Calculated properties

At the MACE-MPA-0 (machine-learned potential) level, Hf₃PtS₇Te (space group R3m) shows a formation energy per atom of -1.1 eV per atom.

At the DFT (r2SCAN) level, ZrCuNi₃Ga (space group R3m) (remark: doubtful: the cell and its end members may not have kept one structure) shows a ΔE_mix vs. F4̄3m ZrNi₄Ga and F4̄3m ZrCu₄Ga of -7.954 meV per atom.

At the SevenNet-l3i5 (machine-learned potential) level, LuNbO₄ (space group C2/m) shows a volume of 15 Å^3/atom.

At the MACE-MPA-0 (machine-learned potential) level, TiPt₆Pd (space group P4/mmm) ((001) in-plane biaxial strain of -1%) shows a lowest ω_opt(Γ) (< 0 if imaginary) of 77.79 1/cm.

According to hybrid DFT (HSE06), TaMo₅ (space group Cmmm) (P = 15 GPa) has a lowest ω_opt(Γ) (< 0 if imaginary) of 176.6 1/cm.

According to PET-OMAD-S (machine-learned potential), ScMo5 (space group Cmmm) (remark: without LO-TO splitting) has a highest-frequency Γ mode without LO–TO splitting of 284 1/cm.

At the HSE06+D3(BJ) level, Ta₂CTe₂ (space group R3̄m) (same cell size and shape as Ta₂CSe₂) shows a calculated Eg of 0.0 eV.

According to DFT (r2SCAN), ordered Mg₀.₄Cd₀.₆S₀.₆Te₀.₄ (space group R3m) (-1.6% uniaxial deformation along [112̄0]) has a calculated Eg^dir of 0.537 eV.